When interstitial H atom in the vicinity of the a-ZrO2/a-Al2O3 interface (0.3 Å into the amorphous Al2O3 from interface 2, bonded to 1 O at charge +1, bonded to 2 Zr at charge -1) is calculated with HSE06 (remark: one site in one model; a metastable level; the H stays a proton, with its electrons on the stack's own atoms; its depth differs with its charge; this method missed its lab check; includes rebonding), the vertical defect level above the valence band edge of amorphous ZrO2, charge state 0 to +1 is 3.38 eV, the lattice relaxation energy following the vertical 0 → +1 transition is 1.43 eV and the ΔQ (+1/0) is 12.4 amu^½ Å.